Calculated properties

Within DFT (PBE), ZrSi2O6 [C222] (+2% uniaxial strain along [100]) is found to have an effective mass of electrons of 0.61 m_0. W2MoCrN4 [P-3m1] (-2% uniaxial strain along [0001]) was studied in AM05 (remark: doubtful), where its theoretical electronic band gap equals 0.00 eV. Within DFT (PBEsol), Ga4PAs2Sb [I-42m] is found to have an effective mass of electrons of 0.04 m_0. TaMnRuAl [F-43m] (-1.5% biaxial strain in the (001) plane, other dimensions held) was studied in PET-OMat-S (machine-learned potential), where its elastic strain energy equals 9.680 meV per atom and its mean biaxial stress (tension positive) equals -7.490 GPa. CSi5N8 [F-43m] was studied in DFT-LDA (remark: doubtful), where its harmonic mean of the directional hole effective masses equals 0.710 m_0. Ge2BiSbS5 [R3m] was studied in rev-vdW-DF2, where its density of states within about 0.2 eV of the Fermi energy equals 0.139 states/eV per atom. Within DFT (PBE), YLuSi2O7 [C2] (+2% uniaxial strain along [001]) is found to have a harmonic mean of the directional hole effective masses of 2.886 m_0, an elastic strain energy of 2.059 meV per atom and a uniaxial stress (tension positive) of 2.565 GPa. CSi7 [Amm2] (-0.5% uniaxial strain along [010]) was studied in AM05, where its density of states within about 0.2 eV of the Fermi energy equals 0.103 states/eV per atom. GaAlAsSb [R3m] (-3% biaxial strain in the (0001) plane) was studied in DFT (PBEsol), where its volume equals 24.6 A^3/atom. A free-standing 2D crystal of antimony (-1% biaxial strain in its plane) was studied in MS2, where its elastic strain energy equals 2.381 meV per atom and its avg. in-plane σ2D (tension > 0) equals -0.769 N/m. ZrWC [P3m1] was studied in DFT (PBEsol), where its volume equals 14.1 A^3/atom. Within DFT (PBEsol), Mg2TlAlCl8 [Cmmm] is found to have a D_calc of 3.028 g/cc, a mean nearest-neighbour (NN) spacing of 2.386 Å, a cell parameter a of 7.865 Å, a lattice constant b of 9.237 Å, a lattice constant c of 8.508 Å and a mean radius of the first coordination shell around the chlorine site of 2.729 Å.